First-principles data

Q: What does DFT-PBE give for Pb2TiSnO6 (space group Pmm2, orthorhombic)?
A: The lattice constant a is 4.023 angstrom, the b is 7.982 angstrom, the lattice constant c is 4.311 angstrom, the ρ_calc is 8.120 g cm⁻³, the average nearest-neighbor distance ⟨dNN⟩ is 2.061 angstrom and the shortest Pb–neighbor distance in the first coordination shell is 2.516 angstrom.

Q: What does DFT-PBE give for La5Fe2Co17 (space group R-3m, rhombohedral)?
A: The E_f is -0.03 eV/atom.

Task: estimate the optB86b-vdW result for LuNbO4 (space group P-4m2, tetragonal) (remark: doubtful).
Answer: CBM effective mass 0.59 m_e

Q: What does DFT-r2SCAN give for PbCP2H5I3 (space group Amm2, orthorhombic)?
A: The E_f is -0.07 eV/atom.

Q: What does revTPSS give for Co4C2AsCl (space group P-6m2, hexagonal) (remark: doubtful: it includes the strain energy of another functional's geometry)?
A: The E_f is 0.15 eV/atom.

Q: What does PET-OMAD-S+D3(BJ) (machine-learned potential) give for Zr3Ge3N8 (space group P-6, hexagonal)?
A: The elastic constant C11 is 53.63 GPa, the elastic constant C12 is 67.00 GPa, the elastic constant C13 is 35.68 GPa, the elastic constant C33 is 244.5 GPa and the elastic constant C44 is 27.17 GPa.

Q: What does r²SCAN+D3(BJ) give for a sheet of Bi2Te3?
A: The computed lowest direct bandgap is 1.490 eV.

Q: What does DFT-PBE give for LiAgV2O4 (space group P2/m, monoclinic)?
A: The cell volume per atom is 11.9 Å^3/atom.

Task: estimate the GFN1-xTB (tight binding) result for Ru9Rh (space group P-6m2, hexagonal) ((0001)-plane biaxial strain: -1.2%).
Answer: cell volume per atom 13.9 Å^3/atom

Task: estimate the GLLB-SC result for Li8PbO6 (space group R-3, rhombohedral) (shear strain of +4.5% between the [1-100] and [0001] directions).
Answer: computed band gap 4.66 eV

Task: estimate the DFT-PBEsol result for MgCdZn4S6 (space group R3m).
Answer: E_f -0.83 eV/atom

Task: estimate the DFT-PBE result for HfNb2VC4 (space group R3m, rhombohedral) ((0001)-plane biaxial strain: -1%).
Answer: cell volume per atom 10.9 Å^3/atom